Computed values

compound	space group	case	functional	remark	surface energy [J/m²]	measured
Ti2CN	P4/mmm	(110) surface, 4.2 Å film	DFT (PBE)	-	1.60	-
zinc-blende GaP	F-43m	(110) surface, 11.5 Å film	DFT (PBEsol)	-	0.88	surface energy 1.9 J/m² (zinc-blende, (110) face)
monoclinic HfO2	P21/c	(010) surface, 5.2 Å film	DFT (r2SCAN)	-	2.84	-
GaAlO3	R-3	(11-20) surface, 7.4 Å film	revPBE+D3(BJ)	doubtful: it includes the strain energy of another functional's geometry	2.10	-
AuIn4	C2/m	(100) surface, 6.1 Å film	DFT (PBEsol)	-	0.52	-
211 MAX phase V2AlC	-	(11-20) surface, 7.2 Å film	DFT (PBEsol)	-	3.16	-
Ga3AlN4	C2/m	(010) surface, 4.5 Å film	DFT (PBE)	-	2.21	-
alpha-Li2O	-	(111) surface, 13.4 Å film	MACE-MPA-0+D3(BJ) (machine-learned potential)	-	0.94	-
Ag3Pd	Pm-3m	(111) surface, 7.1 Å film	DFT (PBE)	-	0.84	-
SrSnP	P4/nmm	(100) surface, 10.8 Å film	SevenNet-l3i5 (machine-learned potential)	-	0.58	-
Mg2CdZnO4	Cm	(010) surface, 8.4 Å film	MACE-MPA-0 (machine-learned potential)	-	0.98	-
PbMgSSe	R3m	(11-20) surface, 6.0 Å film	DFT (PBE)	doubtful: it includes the strain energy of another functional's geometry	0.54	-
Co2NiSi6	I4/mmm	(100) surface, 3.8 Å film	DFT (PBEsol)	doubtful: the cell's symmetry or starting geometry may have kept it from a lower structure	1.80	-
CuAl2-type Zr2Ni	-	(101) surface, 6.0 Å film	DFT (PBEsol)	-	1.97	-
ZnCl2	I-42d	(110) surface, 9.7 Å film	PET-OMat-S (machine-learned potential)	-	0.21	-
CuPt-ordered In2PAs	R3m	(11-20) surface, 10.6 Å film	DFT (r2SCAN)	doubtful: it includes the strain energy of another functional's geometry	0.63	-